When the etch step (*O)Si(OH)3 + H2O(g) + H2O(g) → *OH + H2O(g) + Si(OH)4(g) (H2O breaking the last Si-O back bond, with a second H2O as the proton's relay; once the site has reacted with 1 H2O) on hydroxylated α-quartz SiO2(0001) (9.7 geminal silanols/nm²) (1.44 nm² slab model) is calculated with r²SCAN+rVV10, the position of the slab's highest filled level prior to reaction, with the vacuum level set to zero is -7.94 eV, the position of the slab's lowest empty level prior to reaction, with the vacuum level set to zero is -1.64 eV and the Δμ_z per cell (TS − initial surface, z pointing out of the surface) is -0.01 e Å.